DFT results

Mg4HfZr3Rh4Ga4 (P-43m) | WC | density of states within about 0.4 eV of the Fermi level: 0.446 states/eV per atom
V2Pt3 (I4/mmm) | vdW-DF3-opt1 | density of states within about 0.4 eV of the Fermi level: 0.831 states/eV per atom
LaRhGa (P4/nmm), Ge incorporated on the Ga sublattice, 1 out of 8 | DFT (PBEsol) | substitution energy: -0.44 eV
MgIrZn (Imma) | HLE17 | density of states within about 0.4 eV of the Fermi level: 0.475 states/eV per atom
Ti4Ir2Co4NiPtAl4 (I-42m) | DFT (PBEsol) | volume: 13.0 Å³ per atom
MnCo3 (R-3m) | HLE17 | calculated band gap: 0.00 eV
Y2Cu3Zn4Al (P-4m2), Ga incorporated on the Al sublattice, 1 out of 4 | DFT (PBEsol) | density of states within about 0.4 eV of the Fermi level: 0.525 states/eV per atom
cesium hexachloroantimonate (R-3) | GW (G0W0 from r2SCAN) | calculated gap between filled and empty levels: 4.817 eV
AgTlO2 (R-3m), (11-20) surface, 3.4 Å film | r2SCAN meta-GGA | surface energy: 0.55 J/m²
SrAuP (11-20) surface (P63/mmc), 4.3 Å slab | r2SCAN meta-GGA | surface energy: 0.86 J/m²
Pd6Ge2As (P-62m) | HSE06 hybrid DFT (remark: doubtful: it includes the strain energy of another functional's geometry) | energy of formation: -0.68 eV per atom
CoPd (R-3m), (10-11) surface, 9.1 Å film | MEAM (force field) | surface energy: 1.91 J/m²
CsAgCl3 (I4/mmm), neutral Cl monovacancy (5-fold site), 40-atom simulation cell | HSE12s | density of states within about 0.4 eV of the Fermi level: 0.203 states/eV per atom
Sc3Si (Pnma), (001) surface, 8.4 Å film | r2SCAN meta-GGA | work function: 3.02 eV
In7GaSe5S3, Sn incorporated on the In sublattice (site 1 of 7) in a sheet, 1 out of 14 | r2SCAN meta-GGA (remark: doubtful) | work function: 4.47 eV
In3AlNP3 (Cm) | DFT (PBEsol) | volume: 21.5 Å³ per atom